Q: What does harmonic transition-state theory on r2SCAN+rVV10//rev-vdW-DF2 give for the step ZrBr4* + AlI3* → AlBrI3* + ZrBr3* on ZrAl3(110) (D0_23 structure, Al-terminated) (remark: the same calculation in rev-vdW-DF2 missed its lab check on barriers; further bonds break past the saddle)?
A: The log10 of the forward rate constant in s⁻¹ (200 °C, per site at unit coverages) is -5.8, the log10 of the forward rate constant in s⁻¹ (300 °C, per site at unit coverages) is -2.4, the log10 of the forward rate constant in s⁻¹ (400 °C, per site at unit coverages) is -0.1 and the log10 of the backward rate constant in s⁻¹ (300 °C, per site at unit coverages) is 11.1.

Task: estimate the harmonic transition-state theory on r2SCAN+rVV10//rev-vdW-DF2 result for CHCHC* → CHC* + CH* on the Al/Cu-terminated η2-CuAl(001) surface, indexed with b < c < a (remark: the same calculation in rev-vdW-DF2 missed its lab check on barriers; the surface itself rearranges; a much lower path may exist).
Answer: log10 of the forward rate constant in s⁻¹ (200 °C) -3.5, log10 of the forward rate constant in s⁻¹ (300 °C) -0.7, log10 of the forward rate constant in s⁻¹ (400 °C) 1.4 and log10 of the backward rate constant in s⁻¹ (300 °C, per site at unit coverages) 1.3

Q: What does harmonic transition-state theory on RPBE//rev-vdW-DF2 give for the reaction HCOOH* → COOH* + H* on Ru(10-15) precovered with 1.8 (Cp) per nm² (1.69 nm² cell) (remark: no saddle, as the path falls straight to the products)?
A: The log10 of the forward rate constant in s⁻¹ (200 °C) is 13.0, the log10 of the forward rate constant in s⁻¹ (300 °C) is 13.1, the log10 of the forward rate constant in s⁻¹ (400 °C) is 13.1 and the log10 of the backward rate constant in s⁻¹ (300 °C, per site at unit coverages) is 6.4.

Task: estimate the harmonic transition-state theory on RPBE//rev-vdW-DF2 result for the reaction Pt(CH3)3(Cp)* → Pt(CH2)(CH3)2(Cp)* + H* on Si-terminated PtSi(011) (axes b < a < c) precovered with 15.8 Si per nm² (in-plane cell area 1.58 nm²) (remark: the search may have missed a lower arrangement of the layer; may be too fast, as any rise to the separated fragments isn't counted; the reactant is unbound in this method, so this means little).
Answer: log10 of the forward rate constant in s⁻¹ (200 °C) -4.8, log10 of the forward rate constant in s⁻¹ (300 °C) -1.8 and log10 of the forward rate constant in s⁻¹ (400 °C) 0.4

Task: estimate the harmonic transition-state theory on rev-vdW-DF2 result for the reaction TaH2(NH3)Cp2* → TaH2(NH2)Cp2* + H* on N-terminated ε-TaN(10-11) (remark: this method missed its lab check on barriers; an adsorbate's ring lies on the surface, and has nearly left its metal; the saddle is mainly another motion than the bond's breaking).
Answer: log10 of the forward rate constant in s⁻¹ (200 °C) 0.0, log10 of the forward rate constant in s⁻¹ (300 °C) 2.5 and log10 of the forward rate constant in s⁻¹ (400 °C) 4.2

Q: What does harmonic transition-state theory on rev-vdW-DF2 give for the decomposition of chemisorbed or physisorbed HCO to surface-bound CH and O on Hf/N-terminated HfN(100) (remark: this method missed its lab check on barriers)?
A: The log10 of the forward rate constant in s⁻¹ (200 °C) is -1.1, the log10 of the forward rate constant in s⁻¹ (300 °C) is 1.3, the log10 of the forward rate constant in s⁻¹ (400 °C) is 3.0 and the log10 of the backward rate constant in s⁻¹ (300 °C, per site at unit coverages) is 1.1.

Task: estimate the harmonic transition-state theory on optB88-vdW//rev-vdW-DF2 result for the reaction Ir(acac)(CO)2* → Ir(CO)2* + acac* on Ir(211) precovered with 7.7 NH per nm² (1.82 nm² cell, acac: acetylacetonate) (remark: the same calculation in rev-vdW-DF2 missed its lab check on clean surfaces' barriers; it may split as it lands; may be too fast, as any rise to the separated fragments isn't counted).
Answer: log10 of the forward rate constant in s⁻¹ (200 °C) 10.0, log10 of the forward rate constant in s⁻¹ (300 °C) 10.5 and log10 of the forward rate constant in s⁻¹ (400 °C) 10.9

Task: estimate the harmonic transition-state theory on RPBE//rev-vdW-DF2 result for the decomposition of chemisorbed or physisorbed CoI2 to surface-bound CoI and I on Co/Si-terminated CoSi2(110) (remark: DFT didn't follow the whole path).
Answer: log10 of the forward rate constant in s⁻¹ (200 °C) 11.9, log10 of the forward rate constant in s⁻¹ (300 °C) 12.0, log10 of the forward rate constant in s⁻¹ (400 °C) 12.2 and log10 of the backward rate constant in s⁻¹ (300 °C, per site at unit coverages) 3.2

Task: estimate the harmonic transition-state theory on optB88-vdW//rev-vdW-DF2 result for the surface reaction Si3H8* → SiH3SiH2SiH2* + H* over CoSi(100) (Co/Si termination) at a Me-amd coverage of 3.2 per nm² (1.56 nm² cell, Me-amd: N,N'-dimethylacetamidinate) (remark: the same calculation in rev-vdW-DF2 missed its lab check on clean surfaces' barriers; it may split as it lands; the layer has a lower arrangement that the search missed).
Answer: log10 of the forward rate constant in s⁻¹ (200 °C) 7.5, log10 of the forward rate constant in s⁻¹ (300 °C) 8.4 and log10 of the forward rate constant in s⁻¹ (400 °C) 9.1

Task: estimate the harmonic transition-state theory on r2SCAN+rVV10//rev-vdW-DF2 result for the reaction Ru(tmm)(CO)3* → Ru(CH2C(CH)CH2)(CO)3* + H* on Al/Ru-terminated RuAl(110) (tmm: trimethylenemethane) (remark: the same calculation in rev-vdW-DF2 missed its lab check on barriers; a pose with a barely broken bond is lower; the slab's lower magnetic state isn't used).
Answer: log10 of the forward rate constant in s⁻¹ (200 °C) 11.6, log10 of the forward rate constant in s⁻¹ (300 °C) 11.8 and log10 of the forward rate constant in s⁻¹ (400 °C) 12.0

Task: estimate the harmonic transition-state theory on rev-vdW-DF2 result for the decomposition CH3OH* → CH3* + OH* at 1.7 (EtCp) nm⁻² precoverage on Rh(211) (in-plane cell area 1.78 nm²) (remark: this method missed its lab check on clean surfaces' barriers; a lower path, on which other bonds change too, may exist).
Answer: log10 of the forward rate constant in s⁻¹ (200 °C) -2.6, log10 of the forward rate constant in s⁻¹ (300 °C) 0.1, log10 of the forward rate constant in s⁻¹ (400 °C) 2.0, log10 of the backward rate constant in s⁻¹ (300 °C, per site at unit coverages) -8.6 and log10 of the reaction probability per collision from the gas (300 °C, if the layer doesn't block it) -9.6

Task: estimate the harmonic transition-state theory on RPBE//rev-vdW-DF2 result for chd* → cyclo[CH2CHCHCHCHCH]* + H* on Mo(110) with 3.6 N(CH3)2 nm⁻² preadsorbed (1.12 nm² cell, chd: 1,3-cyclohexadiene) (remark: the layer rearranges into a higher form than its reference, and a lower one may exist; may be too fast, as any rise to the separated fragments isn't counted; the reactant is unbound in this method, so this means little).
Answer: log10 of the forward rate constant in s⁻¹ (200 °C) 10.7, log10 of the forward rate constant in s⁻¹ (300 °C) 11.2 and log10 of the forward rate constant in s⁻¹ (400 °C) 11.5